| Crystal | System | Method | Remark | Charge state of lowest formation energy over the whole Si band gap [e] |
|---|---|---|---|---|
| ordinary Si–Si bond with additional O in the vicinity of the interface of SiO₂ with (001) silicon (model 2) | depth in Si = 1.9 Å, relative to interface 1 | HSE06 | one site in one model; shallow levels aren't counted | 0.00 |